PBE+D3(BJ) predicts that hexagonal Ga2SeS (space group P-6m2) has a bulk modulus B of 33 GPa. r2SCAN+D3(BJ)-ATM+SOC predicts that a sheet of beta-InSe (space group P63/mmc) (2 layers) has an ionization potential (IP) of 5.9 eV.